DFT results

transition-state theory on HSE06-D3(BJ)//r2SCAN+rVV10 run on H-covered Si(001)-2×1 with rebonded SB steps, reaction PH3(g) + H* → PH2* + H2(g) (exchange with a surface group; the two bonds swap partners) at a surface Si atom that is rebonded to a step, 4.73 nm² cell (remark: not checked against measurements) finished: log10 of the rate coefficient in s⁻¹ for crossing the barrier out of the adsorbed state at 800 °C = 2.2